| Crystal | Space group | System | Functional | Remark | E$_{surf}$ [J/m²] | experiment |
|---|---|---|---|---|---|---|
| Li$_2$Ag$_2$Cl$_3$Br(11$\bar{2}$0) surface | R3m, rhombohedral | slab thickness = 3.8 Å | DFT (PBEsol) | - | 0.1 | - |
| dhcp Pd | P63/mmc | (10-10) surface, 4.7 Å film | RPBE | doubtful: it includes the strain energy of another functional's geometry | 1.1 | Pd (fcc, Fm-3m): mean surface energy 2.1 J/m² |
| Al3BiAsSb | P3m1 | (11-20) surface, 8.6 Å film | PET-OMat-S (machine-learned potential) | - | 0.4 | - |
| CoNiGeSi | Pmn21 | (010) surface, 5.3 Å film | SevenNet-0 (machine-learned potential) | - | 1.6 | - |
| NiAl$_2$(001) surface | Immm, orthorhombic | slab thickness = 16.0 Å | DFT (r2SCAN) | doubtful: it includes the strain energy of another functional's geometry | 1.8 | - |
| Co$_3$Pd(100) surface | Imm2, orthorhombic | slab thickness = 3.9 Å | MEAM (force field) | - | 2.2 | - |
| rock-salt MgS(001) surface | - | slab thickness = 15.7 Å | LDA (VWN) | doubtful: it includes the strain energy of another functional's geometry | 0.6 | - |
| rock-salt NbC | Fm-3m | (110) surface, 12.6 Å film | DFT (PBEsol) | - | 3.4 | NbC (Fm-3m): mean surface energy 2.35 J/m² |
| TiO2 | Pnma | (001) surface, 4.5 Å film | MACE-MPA-0 (machine-learned potential) | doubtful | 0.9 | TiO2 (rutile, P42/mnm): mean surface energy 2.2 J/m² (surface enthalpy) |
| Co3B | Pnma | (100) surface, 7.6 Å film | optB86b-vdW | doubtful: it includes the strain energy of another functional's geometry | 3.2 | - |
| SnSiO4 | C2 | (100) surface, 5.0 Å film | DFT (PBEsol) | doubtful: it includes the strain energy of another functional's geometry | 1.3 | - |
| PdNiGeSi | Pmn21 | (010) surface, 5.5 Å film | DFT-LDA | - | 1.7 | - |